Calculated properties

| crystal | symmetry | case | method | remark | result | measured |
|---|---|---|---|---|---|---|
| CuCoAl2 | #225 | - | DFT-PBEsol | - | frequency of the lowest Γ-point optical mode (negative values denote imaginary frequencies) 159.1 1/cm | - |
| PtPd2NiSi2 | #115 | under biaxial strain of -0.75% in the (100) plane | DFT-PBE | - | DOS within ~0.2 eV of EF 0.478 states/eV per atom | - |
| MgZnO2 | P3m1 | - | r²SCAN+rVV10 | without LO-TO splitting | top zone-centre optical mode 548 1/cm | - |
| Cu2TeSe | #187 | - | DFT-PBE | - | a-axis length 4.052 Å; c-axis lattice parameter 5.362 Å; density 7.265 g/cm^3; average nearest-neighbor distance 2.640 Å; minimum first-shell coordination distance d_min of Te 2.721 Å; maximum first-shell Te–neighbour separation r_max 2.721 Å | - |
| RuCoRh | #156 | - | PW91 | - | density of states at the Fermi energy 1.291 states/eV per atom; Fermi velocity averaged over the Fermi surface 3.905 10⁵ m/s; spin polarization ratio near the Fermi energy -14.19 %; max. atomic spin moment ms 1.298 Bohr magnetons | - |
| ZnPbS2 | Pmmn | - | DFT-PBEsol | - | density 6.723 g/cm^3; average nearest-neighbor distance 2.554 Å; a-axis length 3.713 Å; unit-cell parameter b 5.706 Å; c-axis lattice parameter 7.852 Å; average Zn-site bond length (6 nearest neighbors) 2.601 Å | - |
| FeSeO4 (ferrous selenate) | #63 | - | MACE-MPA-0 (machine-learned potential) | not the ground state; doubtful: it relaxed to a cell whose proportions differ from the given one's by over 8% | average volume per atom 13 Å3/atom | - |
| wurtzite zinc monoxide | #186 | - | GW (G₀W₀@PBE) | - | calculated energy band gap 1.9 eV | band gap 3.4 eV (wurtzite, 300 K) |
| Ni4GeSi3 | P21 | -4.5% biaxial strain in the (001) plane | SCAN | - | DOS within ~0.4 eV of EF 0.251 states/eV per atom | - |
| wurtzite aluminium nitride | - | +2.4% [0001]/[11-20] shear strain | DFT (LDA) | - | CBM effective mass 0.32 mₑ | - |
| LaRhGe3 | I4mm | +2% biaxial strain in the (001) plane, other dimensions held | DFT (r2SCAN) | - | average nearest-neighbor distance 2.621 Å; minimum first-shell coordination distance d_min of Ge 2.427 Å; maximum first-shell Ge–neighbour separation r_max 2.775 Å | - |
| NbW3S2Se6 | #156 | under biaxial strain of +3.6% in the (0001) plane | r²SCAN+D3(BJ) | - | a-axis length 3.423 Å; c-axis lattice parameter 25.29 Å; density 7.654 g/cm^3; average nearest-neighbor distance 2.534 Å; minimum first-shell coordination distance d_min of Se 2.556 Å; maximum first-shell Se–neighbour separation r_max 2.590 Å | - |
| Na3Bi2PS6 | #164 | - | DFT-PBE | - | density 4.341 g/cm^3; average nearest-neighbor distance 2.790 Å; a-axis length 3.932 Å; c-axis lattice parameter 20.29 Å; average Na-site bond length (6 nearest neighbors) 2.920 Å | - |
| SnSiGe2 | #157 | under biaxial strain of -1.5% in the (0001) plane | GFN1-xTB (tight binding) | - | average volume per atom 25 Å3/atom | - |
| orthorhombic zinc monoantimonide | #61 | at 6 GPa | DFT (LDA) | doubtful: the k-points may have missed a band edge, or a crossing of bands | calculated energy band gap 0.2 eV | ZnSb (orthorhombic, Pbca) at ambient pressure: band gap 0.5 eV (indirect) |
| TiSi2O6 | #5 | under uniaxial strain of -3.6% in the [010] direction | rigid-ion Morse (force field) | - | elastic strain energy 3.588 meV per atom; applied uniaxial stress (σ > 0 for tension) -2.265 GPa | - |
| In7GaTe4Se4 | #6 | under uniaxial strain of +1% in the [100] direction | r²SCAN+D3(BJ) | - | average volume per atom 32 Å3/atom | - |
| TlInSeTe | #46 | under biaxial strain of -1% in the (010) plane | DFT-PBEsol | doubtful: the gap is so narrow that the bands may be inverted | CBM effective mass 0.39 mₑ | - |
| Fe2Ni | #164 | - | EAM (force field) | - | average volume per atom 11 Å3/atom | - |
| Sn2S3Se | P3m1 | on the lattice of W2S3Se | DFT (LDA) | - | DOS within ~0.2 eV of EF 0.432 states/eV per atom | - |
| TaZrN2 | #156 | at 6 GPa | DFT (r2SCAN) | - | calculated energy band gap 0.0 eV | - |
| YGaN2 | #166 | - | HSE06@PBE | - | calculated energy band gap 2.7 eV | - |
| Ag2NiFeF7 | #74 | - | PBE+U | - | formation energy -2.1 eV per atom | - |
| cubic perovskite YAlO3 | Pm-3m | - | SevenNet-l3i5 (machine-learned potential) | without LO-TO splitting | top zone-centre optical mode 726 1/cm | - |